Simulation summary

Cd2PbSTe2(11-20) surface [No. 156], 7.0 Å thick layer / HSE06 / specific surface energy 0.20 J m-2
intermetallic RuPt(11-20) surface [No. 166], 8.1 Å thick layer / LDA (remark: doubtful: it includes the strain energy of another functional's geometry) / specific surface energy 2.88 J m-2
nickel silicide Ni3Si4 [No. 12], (001) slab, 13.5 Å thick layer / PBEsol / specific surface energy 1.78 J m-2
strontium copper rhodium antimonide SrCuRhSb2 [No. 129], (100) slab, 9.1 Å thick layer / PET-OMAD-S (machine-learned potential) / specific surface energy 0.71 J m-2
intermetallic Hf5ZrRu6(010) surface [No. 65], 13.6 Å thick layer / PET-OMat-S (machine-learned potential) / specific surface energy 2.17 J m-2
intermetallic Hf4ZnGa(101) surface [No. 124], 4.0 Å thick layer / PBEsol / specific surface energy 1.93 J m-2
potassium sodium carbide KNaC2 [No. 62], (010) slab, 8.2 Å thick layer / PET-OMAD-S (machine-learned potential) / specific surface energy 0.44 J m-2
intermetallic Ag2CuZn3(010) surface [No. 65], 19.0 Å thick layer / r²SCAN / specific surface energy 1.20 J m-2
zirconium titanium ruthenium nitride Zr2Ti3RuN6 [No. 12], (010) slab, 9.2 Å thick layer / HSE06 (remark: doubtful: it includes the strain energy of another functional's geometry) / specific surface energy 2.55 J m-2
intermetallic TiRu2Al(110) surface [No. 123], 6.4 Å thick layer / LDA (remark: doubtful: it includes the strain energy of another functional's geometry) / specific surface energy 2.80 J m-2
intermetallic Ta2MoPd(110) surface [No. 123], 9.1 Å thick layer / EAM (force field) / specific surface energy 1.93 J m-2
intermetallic Y2ScAu2(100) surface [No. 127], 11.9 Å thick layer / BLYP (remark: doubtful: it includes the strain energy of another functional's geometry) / specific surface energy 1.18 J m-2
intermetallic WFe2Ni(100) surface [No. 119], 7.2 Å thick layer / r²SCAN / specific surface energy 2.90 J m-2
ScPd4Au3 [I4/mmm], (100) surface, 6.1 Å film / HISS (remark: doubtful: it includes the strain energy of another functional's geometry) / specific surface energy 1.37 J m-2
scheelite GeHfO4(101) surface, 4.4 Å thick layer / vdW-DF3-opt1 (remark: doubtful: it includes the strain energy of another functional's geometry) / specific surface energy 1.44 J m-2
intermetallic Ba8Ca(101) surface [No. 139], 11.2 Å thick layer / LDA (remark: doubtful: it includes the strain energy of another functional's geometry) / specific surface energy 0.43 J m-2
gold indium tin antimonide AuIn2Sn2Sb [No. 166], (11-20) slab, 10.7 Å thick layer / r²SCAN / specific surface energy 0.29 J m-2
cesium gold bromide Cs2AuBr7 [No. 139], (100) slab, 15.9 Å thick layer / r²SCAN / specific surface energy 0.10 J m-2
C3MoNTi3(11-20) surface [No. 160], 7.6 Å thick layer / LDA (remark: doubtful: it includes the strain energy of another functional's geometry) / specific surface energy 3.60 J m-2
intermetallic Y2PdGa(110) surface [No. 225], 9.9 Å thick layer / LDA / specific surface energy 1.09 J m-2
intermetallic PdNiAu2Sn6(010) surface [No. 14], 6.4 Å thick layer / r2SCAN+rVV10 / specific surface energy 0.75 J m-2
scandium manganese carbide Sc3MnC3 [No. 63], (001) slab, 7.0 Å thick layer / r²SCAN / specific surface energy 1.47 J m-2
CsLiCdO2 [P-1], (010) surface, 5.6 Å film / HSE06 / specific surface energy 0.44 J m-2
BiBrMnSe2(001) surface [No. 62], 12.7 Å thick layer / HSE06 (remark: not the ground state) / specific surface energy 0.28 J m-2
NaLiZnTe2 [P3m1], (11-20) surface, 13.3 Å film / MS-B86bl (remark: doubtful: it includes the strain energy of another functional's geometry) / specific surface energy 0.17 J m-2
Pb4S3Se(100) surface [No. 59], 6.3 Å thick layer / PBEsol / specific surface energy 0.63 J m-2
intermetallic CoAgCu2(11-20) surface [No. 160], 6.5 Å thick layer / r²SCAN / specific surface energy 1.38 J m-2
Hf3Mn2Fe [P4/mmm], (101) surface, 11.8 Å film / PBEsol / specific surface energy 2.50 J m-2
Y2AuAg3 [P4mm], (110) surface, 10.4 Å film / HSE06 (remark: doubtful: it includes the strain energy of another functional's geometry) / specific surface energy 1.02 J m-2
intermetallic Co2Pt3Cu(101) surface [No. 123], 10.4 Å thick layer / HSE06 (remark: doubtful: it includes the strain energy of another functional's geometry) / specific surface energy 1.78 J m-2
intermetallic Pt7Ag5(100) surface [No. 10], 5.9 Å thick layer / EAM (force field) / specific surface energy 2.11 J m-2
strontium indium germanide Sr3In4Ge2 [No. 12], (110) slab, 12.9 Å thick layer / r²SCAN / specific surface energy 0.69 J m-2